r2SCAN+rVV10 run on hexagonal wurtzite Al0.67Sc0.33N(0001) slab between the Nb-terminated (111) surfaces of two NbN electrodes shorted together, single-domain film of 8 cation layers, zigzag-chain ordering of the minority cation, abrupt interfaces, rocksalt NbN coherently strained to the film (remark: not checked against measurements; the electrode is strained by up to 5.0%) finished: internal electric field along the film normal (positive along the polarization) = -3.6 MV/cm